Calculated properties

rock-salt strontium sulfide (Fm-3m) by LDA -> second-order elastic constant C44 26.81 GPa, Poisson's ratio (Hill) 0.239, polycrystalline P-wave velocity 5.288 km/s, transverse sound velocity vt of the polycrystalline aggregate 3.098 km/s, θD from the mean sound velocity 346.5 K
B2 LiHg by PBEsol -> second-order elastic constant C44 32.10 GPa, Poisson's ratio (Hill) 0.285, polycrystalline P-wave velocity 2.571 km/s, transverse sound velocity vt of the polycrystalline aggregate 1.409 km/s, θD from the mean sound velocity 180.7 K
Ni3Sn2P2 (R-3m) by PET-MAD-S 1.6 (machine-learned potential) -> second-order elastic constant C44 52.74 GPa, Poisson's ratio (Hill) 0.341, polycrystalline P-wave velocity 4.507 km/s, transverse sound velocity vt of the polycrystalline aggregate 2.214 km/s, θD from the mean sound velocity 296.5 K
rhombohedral gallium fluoride by PET-OMAD-S (machine-learned potential) -> second-order elastic constant C44 62.48 GPa, highest Γ-point phonon frequency of the simulation cell 635.9 cm⁻¹, Poisson's ratio (Hill) 0.071, polycrystalline P-wave velocity 4.642 km/s, transverse sound velocity vt of the polycrystalline aggregate 3.155 km/s, θD from the mean sound velocity 449.3 K
Mg2HgSeTe2 (I-4m2) by PET-OMAD-S (machine-learned potential) -> second-order elastic constant C44 16.63 GPa, Poisson's ratio (Hill) 0.375, polycrystalline P-wave velocity 3.215 km/s, transverse sound velocity vt of the polycrystalline aggregate 1.438 km/s, θD from the mean sound velocity 153.4 K
HfZr2NbN4 (P-6m2) by PET-MAD-S 1.6 (machine-learned potential) -> second-order elastic constant C44 152.3 GPa, Poisson's ratio (Hill) 0.205, polycrystalline P-wave velocity 7.157 km/s, transverse sound velocity vt of the polycrystalline aggregate 4.358 km/s, θD from the mean sound velocity 634.4 K
Ga2AlP3 (I-4m2) by PET-OMAD-S (machine-learned potential) -> second-order elastic constant C44 56.93 GPa, Poisson's ratio (Hill) 0.268, HV (empirical estimate) 6.604 GPa, polycrystalline P-wave velocity 6.237 km/s, transverse sound velocity vt of the polycrystalline aggregate 3.511 km/s, θD from the mean sound velocity 426.8 K
Al2NP (P3m1) by PBE -> second-order elastic constant C44 52.06 GPa, Poisson's ratio (Hill) 0.278, HV (empirical estimate) 8.759 GPa, polycrystalline P-wave velocity 8.367 km/s, transverse sound velocity vt of the polycrystalline aggregate 4.642 km/s, θD from the mean sound velocity 620.6 K
NaCl-type lanthanum monosulfide by PBEsol -> second-order elastic constant C44 23.94 GPa, direction-averaged ωp 5.866 eV, product of resistivity and electron mean free path, averaged over directions 10.96 10⁻¹⁶ Ω m², Poisson's ratio (Hill) 0.291, polycrystalline P-wave velocity 5.062 km/s, transverse sound velocity vt of the polycrystalline aggregate 2.749 km/s
CsRbO6Br2 (R3m) by MACE-MPA-0 (machine-learned potential) (remark: doubtful: it relaxed to a cell whose proportions differ from the given one's by over 8%) -> second-order elastic constant C44 9.09 GPa, highest Γ-point phonon frequency of the simulation cell 765.0 cm⁻¹, ΔH_mix relative to RbO3Br (R3m) and CsO3Br (R3m) 2.516 meV/atom, Poisson's ratio (Hill) 0.269, polycrystalline P-wave velocity 2.610 km/s, transverse sound velocity vt of the polycrystalline aggregate 1.468 km/s
matlockite (PbFCl) by PET-OMAD-S (machine-learned potential) -> second-order elastic constant C44 18.93 GPa, Poisson's ratio (Hill) 0.338, polycrystalline P-wave velocity 3.316 km/s, transverse sound velocity vt of the polycrystalline aggregate 1.639 km/s, θD from the mean sound velocity 202.3 K
NaGaTe2 (I-42d) by PBEsol -> second-order elastic constant C44 10.47 GPa
NaPb (P4/mmm) by PET-OMAD-S (machine-learned potential) -> second-order elastic constant C44 14.96 GPa, Poisson's ratio (Hill) 0.289, polycrystalline P-wave velocity 2.465 km/s, transverse sound velocity vt of the polycrystalline aggregate 1.343 km/s, θD from the mean sound velocity 147.9 K
TiHfCO (P4/mmm) by SevenNet-0 (machine-learned potential) -> second-order elastic constant C44 68.28 GPa, Poisson's ratio (Hill) 0.324, polycrystalline P-wave velocity 6.218 km/s, transverse sound velocity vt of the polycrystalline aggregate 3.175 km/s, θD from the mean sound velocity 473.4 K
rock-salt NbC (Fm-3m), at 2.5 GPa by PBEsol -> second-order elastic constant C44 172.3 GPa, Poisson's ratio (Hill) 0.231, polycrystalline P-wave velocity 8.835 km/s, transverse sound velocity vt of the polycrystalline aggregate 5.224 km/s, θD from the mean sound velocity 776.7 K [experimental value: NbC (Fm-3m) at ambient pressure: Debye temperature 761 K (calorimetric, per gram-atom of alloy, low-temperature heat capacity); NbC (cubic, Fm-3m) at ambient pressure: Poisson's ratio 0.22 (293 K); NbC (rock salt, Fm-3m) at ambient pressure: C44 150 GPa (single crystal)]
TaNbN (P4/nmm) by PET-OMat-S (machine-learned potential) -> second-order elastic constant C44 68.54 GPa, Poisson's ratio (Hill) 0.352, polycrystalline P-wave velocity 5.473 km/s, transverse sound velocity vt of the polycrystalline aggregate 2.617 km/s, θD from the mean sound velocity 369.2 K
Li2CuAs (P63/mmc) by PET-OMAD-S (machine-learned potential) -> second-order elastic constant C44 23.64 GPa, Poisson's ratio (Hill) 0.212, polycrystalline P-wave velocity 4.921 km/s, transverse sound velocity vt of the polycrystalline aggregate 2.976 km/s, θD from the mean sound velocity 400.8 K
TiTaNb2 (P4mm) by MACE-MPA-0 (machine-learned potential) -> second-order elastic constant C44 6.83 GPa, Poisson's ratio (Hill) 0.456, polycrystalline P-wave velocity 3.970 km/s, transverse sound velocity vt of the polycrystalline aggregate 1.128 km/s, θD from the mean sound velocity 146.2 K
TiSiC2 (P3m1) by PET-MAD-S 1.6 (machine-learned potential) -> second-order elastic constant C44 95.51 GPa, Poisson's ratio (Hill) 0.278, polycrystalline P-wave velocity 9.470 km/s, transverse sound velocity vt of the polycrystalline aggregate 5.249 km/s, θD from the mean sound velocity 766.6 K
IrCuAl3 (P3m1) by PET-OMat-S (machine-learned potential) -> second-order elastic constant C44 69.30 GPa, Poisson's ratio (Hill) 0.265, polycrystalline P-wave velocity 5.658 km/s, transverse sound velocity vt of the polycrystalline aggregate 3.202 km/s, θD from the mean sound velocity 424.7 K
CuMgPdSn (F-43m) by PBEsol -> second-order elastic constant C44 64.24 GPa, Poisson's ratio (Hill) 0.372
CdHgS2 (P3m1) by PET-OMAD-S (machine-learned potential) -> second-order elastic constant C44 12.44 GPa, Poisson's ratio (Hill) 0.385, polycrystalline P-wave velocity 3.556 km/s, transverse sound velocity vt of the polycrystalline aggregate 1.541 km/s, θD from the mean sound velocity 177.1 K
Hg2ZnSe3 (P3m1) by PBEsol -> second-order elastic constant C44 15.54 GPa, Poisson's ratio (Hill) 0.358, polycrystalline P-wave velocity 3.251 km/s, transverse sound velocity vt of the polycrystalline aggregate 1.527 km/s, θD from the mean sound velocity 171.2 K
face-centered cubic rhenium by r2SCAN (remark: doubtful) -> second-order elastic constant C44 240.6 GPa